Within linear response in r²SCAN, hexagonal Os1 Pb2 Zr6 (P-62m, No. 189) is found to have an electron-phonon mass enhancement parameter λ at the r2SCAN level of 1.17.
Within linear response in r²SCAN, Zr4Tc3Pt (Im-3m) is found to have an electron-phonon mass enhancement parameter λ at the r2SCAN level of 0.23.
Within linear response in r²SCAN, cubic Ir1 Tc1 Zr2 (Fm-3m, No. 225) is found to have an electron-phonon mass enhancement parameter λ at the r2SCAN level of 0.13.
Within linear response in r²SCAN, tetragonal Ru1 Zn1 (P4/nmm, No. 129) is found to have an electron-phonon mass enhancement parameter λ at the r2SCAN level of 0.39.